Simulation summary

Within r2SCAN meta-GGA, the Ag-Zn compound Ag8Zn (I4/mmm) is found to have a reflectance at 450 nm of 91 %, a reflectance at 550 nm of 95 %, a reflectance at 633 nm of 96 % and a reflectance at 650 nm of 96 %.
Within r2SCAN meta-GGA, Rh4PtGa5 (P4/mmm) is found to have a reflectance at 450 nm of 45 %, a reflectance at 550 nm of 45 %, a reflectance at 633 nm of 49 % and a reflectance at 650 nm of 51 %.
the Pt-Cu-Au-Zn compound PtCuAuZn (Pmmm) was studied in r2SCAN meta-GGA, where its reflectance at 450 nm equals 56 %, its reflectance at 550 nm equals 61 %, its reflectance at 633 nm equals 63 % and its reflectance at 650 nm equals 64 %.
Within r2SCAN meta-GGA, the Nb-Ir-Au-Zn compound NbIrAuZn (P4mm) is found to have a reflectance at 450 nm of 53 %, a reflectance at 550 nm of 58 %, a reflectance at 633 nm of 55 % and a reflectance at 650 nm of 55 %.
Within r2SCAN meta-GGA, palladium platinum indium germanide (PdPt4InGe) (P4/mmm) is found to have a reflectance at 450 nm of 62 %, a reflectance at 550 nm of 58 %, a reflectance at 633 nm of 59 % and a reflectance at 650 nm of 59 %.
Within r2SCAN meta-GGA, the Ca-Ag-Au compound Ca2AgAu2 (P4/mbm) is found to have a reflectance at 450 nm of 56 %, a reflectance at 550 nm of 69 %, a reflectance at 633 nm of 70 % and a reflectance at 650 nm of 69 %.
calcium magnesium silicide (Ca2MgSi2) (C2/m) was studied in r2SCAN meta-GGA, where its reflectance at 450 nm equals 49 %, its reflectance at 550 nm equals 45 %, its reflectance at 633 nm equals 46 % and its reflectance at 650 nm equals 45 %.
Within r2SCAN meta-GGA, barium iridium nitride (Ba2IrN2) (I4/mmm) is found to have a reflectance at 450 nm of 29 %, a reflectance at 550 nm of 22 %, a reflectance at 633 nm of 20 % and a reflectance at 650 nm of 19 %.